DFT results

crystal; system; theory; remark; result
amorphous Ta₂O₅ with a surface OH density of 4.7 nm⁻²; "C atom (in C3H8AlO2; bonded to H, O and 2 C) of the adsorbed product of the step O-AlMe(OiPr)* + H2O → O-Al(OH)(OiPr)* + CH4 (earlier: AlMe2(OiPr) monomer binds at O-H and loses Me as CH4), surface concentration Γ = 0.79 nm⁻²"; HSE06 ΔSCF on r2SCAN+rVV10 geometries; "not checked against measurements; one small patch, and a learned potential made the glass; the surface is metastable, as it has a lower form; the product may have lower forms"; C 1s binding energy shift relative to C bonded to H, O and 2 C in gas-phase AlMe2(OiPr) -1.12 eV
O migration at Pd(111) (toward the bulk); initial state: most stable surface site, final state: most stable subsurface site down to 2.15 Å, moving atom: the most weakly adsorbed of 6 O per cell (10.1 nm⁻²), others remain adsorbed; rev-vdW-DF2 + harmonic transition-state theory; "not checked against measurements; the highest saddle may be that of a move along the surface; rough, as the saddle is mainly a motion of other atoms; the saddle leads to a state with another adatom moved"; "base-10 logarithm of the rate constant in s⁻¹ at 200 °C 5.0; base-10 logarithm of the rate constant in s⁻¹ at 300 °C 6.5; base-10 logarithm of the rate constant in s⁻¹ at 400 °C 7.4"
beta-silicon nitride; Ti–Mg complex (Ti_Si–Mg_Si), charge -1, spin 1/2, about C1 symmetry, nucleus: N with 3 Si at 1.73 to 1.77 Å, 2.85 Å from the atom with the most spin; r2SCAN on HSE06 geometries; in a test radical the isotropic part was over 25% off the all-electron value; "isotropic ¹⁴N hfcc 7.55 MHz; ¹⁴N anisotropic hyperfine constant b (A∥ = a + 2b) 5.23 MHz"
monoclinic hafnium oxide; Ta–Sc complex (Ta_Hf–Sc_Hf), charge -1, spin 1/2, about C1 symmetry, nucleus: Hf with 7 O at 2.01 to 2.27 Å, 4.01 Å from the atom with the most spin; HSE06 hybrid DFT; "hardly checked against measurements for such a metal; the isotropic part lacks core polarization"; "A_iso(¹⁷⁷Hf) 5.16 MHz; axial part (A∥ − A_iso)/2 of the ¹⁷⁷Hf hyperfine tensor 0.33 MHz"
bare InP(110); "etch step *PH + HF(g) → F (on 1 In) + *PH-H (HF splitting its H-F bond; once the site has reacted with 1 HF), 1.47 nm² cell"; r2SCAN+rVV10; -; change in outward dipole moment per cell from the initial surface to the adsorbed products -0.01 e Å
diffusion of the interstitial B along the Σ11 (113)[1-10] symmetric tilt grain boundary in fluorite CoSi2; -; r2SCAN meta-GGA; "not checked against measurements; the defect's lowest form includes an antisite, and might come apart; some host atoms leave their sites in the lowest form"; E_seg relative to the same defect in bulk CoSi₂ (negative = bound) 0.05 eV
amorphous SiO₂ film on amorphous InGaZnO₄; "Ga atom (bonded to 3 O at 1.80 to 1.83 Å and 1 F at 1.91 Å; bonded to the added F; 5.8 Å into the amorphous InGaZnO4 from the interface) at an O vacancy with added F (charge +1; 6.4 Å into the amorphous InGaZnO4 from the interface) in a stack"; r2SCAN ΔSCF on HSE06 geometries; "atoms' shifts narrowly missed their lab check; one small model of the interface"; Ga 2p BE shift (reference: mean peak position inside the amorphous InGaZnO₄, defect absent) 0.59 eV
initially bare α-Al2O3(1-102), after adsorbing 4.1 HF per nm²; removal of one surface atom as AlF3(g), 1.22 nm² cell; HSE06//r2SCAN+rVV10; "not checked against measurements; an upper bound"; energy cost of removal at the easiest site found, with any ligands abstracted from the surface 5.85 eV
Si(OEt)4 adsorbed on hydroxylated rutile SnO2(110), with 4.7 terminal OH and 4.7 bridging OH per nm²; 0.78 intact molecules per nm²; rev-vdW-DF2//r2SCAN+rVV10; "not checked against measurements; depends on the slab's thickness"; binding energy to the surface (negative if bound) -0.82 eV
zinc-blende Si₀.₅Ge₀.₅; interstitial Mn (Mnᵢ), an ordered alloy, charge 0, spin 3/2, about C3v symmetry, nucleus: Si with 4 Ge at 2.40 Å, 4.59 Å from the atom with the most spin, mean of 6 alike; PBEsol on HSE06 geometries; the ground state is unsure; atomic spin population (Voronoi partitioning) 0.002 electrons
clean RuAl(110); ordered monolayer of the phosphonic acid C6H6F9O3P (R-PO(OH)2 → RPO3H* + ½ H2, R = 1H,1H,2H,2H-perfluorohexyl), surface density 2.66 molecules per nm², 1 in each cell; BEEF-vdW on rev-vdW-DF2 geometries; "not checked against measurements; r2SCAN+rVV10's magnetism here may be an artefact"; "energy of reaction per attached molecule starting from the unfunctionalised substrate and the gas (negative if downhill) -2.00 eV; work function of the bare surface 4.91 eV"
the reaction CH3CHCH2* → CH2CHCH2* + H* on Ni-terminated δ-Ni2Si(100) (axes b < a < c) precovered with 13.4 Si per nm²; 1.05 nm² cell; harmonic transition-state theory on rev-vdW-DF2; "this method missed its lab check on clean surfaces' barriers; the barrier may be too high, as the path starts above the reactants' lowest state; the surface itself rearranges"; log10 of the reactive sticking coefficient at 300 °C -0.9
reaction of SiH₂I₂ with CH₃CH₂OH to form SiHI₂OCH₂CH₃ and H₂ in the gas phase; -; ωB97M-V//ωB97X-D3(BJ); -; "κ_Eck at 100 °C for the highest-lying TS 4.6; κ_Eck at 200 °C for the highest-lying TS 2.3; κ_Eck at 300 °C for the highest-lying TS 1.7; κ_Eck at 400 °C for the highest-lying TS 1.5"
Si₃Ge (P-4m2 phase) in which phosphorus substitutes for 0.521% of the silicon (1.9×10²⁰ P atoms per cubic centimeter); ordered alloy, q = 0 dopants in a periodic supercell, 4 Si first neighbours, undoped-host r2SCAN lattice parameters, -42m site symmetry, scalar-relativistic; r2SCAN meta-GGA; "the same calculation in HSE06 missed its lab check; another form is close in energy, and other methods may prefer it; the sampled k-points may miss some valleys"; "ε_F − ε_v 0.772 eV; optical effective mass of electrons m*_opt 0.451 m0; Drude plasma frequency 0.759 eV"
monoclinic HfO2(001) between TaN(001) electrodes; "added O atom (bonded to 4 Ta at 2.02 to 2.12 Å; 3.4 Å into the electrode from the electrode's outer plane) at interstitial O (3.4 Å into the electrode from the electrode's outer plane) in a stack"; r2SCAN ΔSCF; "atoms' shifts narrowly missed their lab check; one small model of the interface; the stack has a lower, rebuilt form; includes a wider rearrangement of the stack; the shift's zero is unsure by a few tenths of an eV; includes this model's interface dipole"; O 1s core-level binding-energy shift ΔE_B from the mean peak position 3 to 5.5 Å from the metal in monoclinic HfO₂(001) with the defect absent -0.36 eV
CH4 adsorbed on Al-terminated γ-TiAl(110) precovered with 10.2 CH3 per nm²; surface cell area 1.37 nm²; optB88-vdW//rev-vdW-DF2; "the same calculation in rev-vdW-DF2 missed its lab check on clean surfaces; the surface itself rearranges; the layer rearranges into a lower form than its reference; may include a further rebuilding of the surface"; "ΔE_ads (negative for stable adsorption) -0.17 eV; adsorption energy difference from the bare surface (positive if weaker) -0.02 eV"